Computed values

tetragonal VFeCo4Ga2 (space group I41/amd) | DFT-r2SCAN | volume 11.6 Å³ per atom
orthorhombic Sm3ZnO (space group Cmcm) | DFT-r2SCAN | ρ_calc 7.92 g/cm^3 | electronic DOS g(EF) 0.68 per eV per atom
rhombohedral HgZrS2 (space group R-3m) | rev-vdW-DF2 | magnetic moment per atom 0.00 μB/atom
murdochite-type Mg6MnO8 | DFT-HSE06 | maximum phonon frequency ω_max at Γ (HSE06, no NAC) 639 1/cm | band strength A of the most intense infrared absorption with the HSE06 hybrid functional 5047 km/mol per formula unit | total IR intensity per unit volume (HSE06) 61.64 km/mol per Å³ | HSE06 intensity of the strongest IR band as a share of the total IR intensity 56 % | wavenumber of the most intense infrared band calculated with HSE06 422 1/cm